Computed values

compound; space group; theory; mean distance from the Mn site to its 6 nearest neighbours [Å]
MnGe2I6; C2/m, No. 12; r²SCAN+rVV10; 2.912